DFT results

GaAlP₂ (P3m1) by GGA-PBEsol -> cell parameter a 3.844 angstrom, c 6.328 angstrom, theoretical density 3.253 g/cm^3, average nearest-neighbor distance ⟨d_NN⟩ 2.358 angstrom
KSrHfBiO₆ (F-43m) by SevenNet-0 (machine-learned potential) -> formation energy -2.3 eV per atom
Cd₄SSeTe₂ (Pm), under biaxial strain of +3% in the (001) plane, other dimensions fixed by PET-OMat-S (machine-learned potential) (remark: without LO-TO splitting) -> highest phonon wavenumber at q = 0 (without LO–TO splitting) 217 1/cm
Sn (Pm-3m) by GGA-PBEsol -> N(E) within ~0.2 eV of E_F 0.554 states/eV per atom, Fermi velocity averaged over the Fermi surface 13.36 10⁵ m/s
ZrTi₄N₅ (I4/m), +2% (001) biaxial strain by GFN1-xTB (tight binding) -> volume 10 Å³/atom
ScGaGeSiO7 (P1), -1% biaxial strain in the (001) plane by GGA-PBEsol (remark: doubtful) -> directional harmonic mean hole mass ⟨1/m_h*⟩⁻¹ 2.046 m₀
HfZr₂NbO₈ (Cm) by GGA-PBEsol -> volume 14 Å³/atom
BaSrTi₂O₆ (Pm) by GGA-PBE (remark: doubtful) -> directional harmonic mean hole mass ⟨1/m_h*⟩⁻¹ 1.486 m₀
HfIr₂NiSi₄ (Pm), -0.8% (010) biaxial strain by PET-MAD-S 1.6 (machine-learned potential) -> volume 14 Å³/atom
open-framework Si (Si24), -1.5% (100) biaxial strain by GFN1-xTB (tight binding) -> CBM effective mass 0.43 m₀; vs experimental value: unstrained Si (phase not stated): electron mass = 0.19 m_e (smallest effective mass)
Sn₅CuO₆ (Pm) by MACE-MPA-0 (machine-learned potential) (remark: doubtful: it includes the strain energy of another functional's geometry) -> formation energy -1.3 eV per atom
Mo3CrN4 (P2/m) by GGA-PBEsol (remark: doubtful: it includes the strain energy of another functional's geometry) -> formation energy -0.6 eV per atom
Na2Zn2CSe (P4mm), -2.4% uniaxial strain along [001] by RPBE+D3 -> CBM effective mass 0.13 m₀
EuMoBC (Pnma) by PBE+U -> formation energy 0.1 eV per atom
GaAl₂N₃ (P3m1), +0.5% (0001) biaxial strain by GGA-PBEsol -> cell parameter a 3.151 angstrom, c 15.12 angstrom, theoretical density 4.230 g/cm^3, average nearest-neighbor distance ⟨d_NN⟩ 1.909 angstrom, minimum first-shell distance around Al 1.900 angstrom, distance from aluminum to the furthest atom in its first coordination sphere 1.909 angstrom
LiNbO3-type MgSiO₃, +2.4% (0001) biaxial strain by MACE-MPA-0 (machine-learned potential) -> total energy per atom referenced to zero strain 16.21 meV/atom, average in-plane stress (tensile positive) 12.09 GPa